Calculated properties

| Compound | System | Method | Remark | Result |
|---|---|---|---|---|
| reaction [Mn(C6H5O2)(H2O)4]⁺(aq) ⇌ [Mn(C6H4O2)(H2O)4](aq) + H⁺(aq) | ligand, in any protonation state: catecholate | ωB97M-V/SMD//B3LYP-D4 with 12 explicit outer waters | this method missed its lab check; the method's mean absolute error on like measurements is 1.6 log units | pK_a at 25 °C 5.1; standard reaction Gibbs energy at 25 °C 29.0 kJ mol⁻¹ |
| acid ionization [Cd(C2H6O7P2)(H2O)4](aq) ⇌ H⁺(aq) + [Cd(C2H5O7P2)(H2O)4]⁻(aq) | ligand, in any protonation state: 1-hydroxyethane-1,1-diphosphonate | LC-ωPBE-D3(BJ)/SMD//B3LYP-D4 with no outer waters and a literature proton hydration energy | the same calculation in ωB97M-V/SMD missed its lab check; the method's mean absolute error on like measurements is 4.1 log units | pK_a at 25 °C 7.9 |
| reaction [Sc(C5H7O2)(H2O)5]²⁺ ⇌ [Sc(C5H7O2)(OH)(H2O)3]⁺ + H2O + H⁺ in aqueous solution | ligand, in any protonation state: acetylacetonate | PBE0-D3(BJ)/SMD//B3LYP-D4 with 12 explicit outer waters | the same calculation in ωB97M-V/SMD missed its lab check; the method's mean absolute error on like measurements is 2.2 log units | pK_a at 25 °C -1.2 |
| ionization equilibrium [Mn(C6H6O7)(H2O)3] + H2O ⇌ H⁺ + [Mn(C6H5O7)(H2O)4]⁻ in water | ligand, in any protonation state: citrate | r²SCAN-D4/SMD//B3LYP-D4 with no outer waters and a literature proton hydration energy | the same calculation in ωB97M-V/SMD missed its lab check; the method's mean absolute error on like measurements is 4.0 log units | pK_a at 25 °C 8.3 |
| the aqueous equilibrium [Zr(C6H6O7)(H2O)5]²⁺ ⇌ [Zr(C6H5O7)(H2O)5]⁺ + H⁺ | ligand, in any protonation state: citrate | PBE0-D3(BJ)/SMD//B3LYP-D4 with no outer waters and a literature proton hydration energy | the same calculation in ωB97M-V/SMD missed its lab check; the method's mean absolute error on like measurements is 4.1 log units | pK_a at 25 °C -2.1 |
| aqueous-phase deprotonation reaction [VO(NH3)(H2O)4]²⁺ → [VO(NH3)(OH)(H2O)3]⁺ + H⁺ | - | PBE0-D3(BJ)/SMD//B3LYP-D4 with 12 explicit outer waters | the same calculation in ωB97M-V/SMD missed its lab check; the method's mean absolute error on like measurements is 2.2 log units | pK_a at 25 °C 3.8 |
| the aqueous equilibrium [Sr(C4H4O6)(H2O)6] ⇌ [Sr(C4H4O6)(OH)(H2O)5]⁻ + H⁺ | ligand, in any protonation state: L-tartrate | PBE0-D3(BJ)/SMD//B3LYP-D4 with no outer waters and a literature proton hydration energy | the same calculation in ωB97M-V/SMD missed its lab check; the method's mean absolute error on like measurements is 4.1 log units | pK_a at 25 °C 18.2 |
| the aqueous equilibrium [Ta(HPO4)(OH)4(H2O)]⁻ ⇌ [TaO(HPO4)(OH)3(H2O)]²⁻ + H⁺ | ligand, in any protonation state: phosphate | ωB97M-V/SMD//B3LYP-D4 with 12 explicit outer waters plus a DLPNO-CCSD(T) correction found without them | the same calculation in ωB97M-V/SMD missed its lab check; the method's mean absolute error on like measurements is 1.9 log units | pK_a at 25 °C -0.1 |
| the aqueous equilibrium [As(C2H4NO2)(OH)5]⁻ ⇌ [AsO3(C2H4NO2)]²⁻ + 2 H2O + H⁺ | ligand, in any protonation state: glycinate | r²SCAN-D4/SMD//B3LYP-D4 with 12 explicit outer waters | the same calculation in ωB97M-V/SMD missed its lab check; the method's mean absolute error on like measurements is 2.6 log units | pK_a at 25 °C 6.2 |
| reaction [Sn(CH3N5)(OH)(H2O)2]⁺(aq) ⇌ [Sn(CH2N5)(OH)(H2O)2](aq) + H⁺(aq) | ligand, in any protonation state: 5-aminotetrazolate | ωB97M-V/SMD//B3LYP-D4 with 12 explicit outer waters plus a DLPNO-CCSD(T) correction found without them | the same calculation in ωB97M-V/SMD missed its lab check; the method's mean absolute error on like measurements is 1.9 log units | pK_a at 25 °C 1.1 |
| the aqueous equilibrium [Ce(C2O4)(H2O)7]⁺ ⇌ [Ce(C2O4)(OH)(H2O)4] + 2 H2O + H⁺ | ligand, in any protonation state: oxalate | ωB97M-V/C-PCM//B3LYP-D4 with no outer waters and a literature proton hydration energy | the same calculation in ωB97M-V/SMD missed its lab check; a structure keeps a stray imaginary mode | pK_a at 25 °C 8.8 |
| aqueous equilibrium [Ce(C2HO4)(H2O)8]³⁺ ⇌ [Ce(C2O4)(H2O)6]²⁺ + 2 H2O + H⁺ | ligand, in any protonation state: oxalate | ωB97M-V/C-PCM//B3LYP-D4 with no outer waters and a literature proton hydration energy | the same calculation in ωB97M-V/SMD missed its lab check | pK_a at 25 °C -14.7 |
| aqueous equilibrium [Ag(SO4)(H2O)3]⁻ ⇌ [Ag(SO4)(OH)]²⁻ + 2 H2O + H⁺ | ligand, in any protonation state: sulfate | PBE0-D3(BJ)/SMD//B3LYP-D4 with 12 explicit outer waters | the same calculation in ωB97M-V/SMD missed its lab check; the method's mean absolute error on like measurements is 2.2 log units | pK_a at 25 °C 8.0 |
| loss of H⁺ from [Mg(C2H5O7P2)(H2O)4]⁻ to give [Mg(C2H4O7P2)(H2O)4]²⁻ in aqueous solution | ligand, in any protonation state: 1-hydroxyethane-1,1-diphosphonate | r²SCAN-D4/SMD//B3LYP-D4 with 12 explicit outer waters | the same calculation in ωB97M-V/SMD missed its lab check; the method's mean absolute error on like measurements is 2.6 log units | pK_a at 25 °C 5.5 |
| deprotonation of [Ti(C3H3O4)2(OH)2(H2O)] in water to give [Ti(C3H2O4)2(OH)(H2O)]⁻, H2O and H⁺ | ligand, in any protonation state: malonate | r²SCAN-D4/SMD//B3LYP-D4 with 12 explicit outer waters | the same calculation in ωB97M-V/SMD missed its lab check; the method's mean absolute error on like measurements is 2.6 log units | pK_a at 25 °C -2.2 |
| the aqueous equilibrium [Ru(CH2N5)(H2O)5]⁺ ⇌ [Ru(CH2N5)(OH)(H2O)4] + H⁺ | ligand, in any protonation state: 5-aminotetrazolate | ωB97M-V/SMD//B3LYP-D4 with 12 explicit outer waters plus a DLPNO-CCSD(T) correction found without them | the same calculation in ωB97M-V/SMD missed its lab check; the method's mean absolute error on like measurements is 1.9 log units | pK_a at 25 °C 7.7 |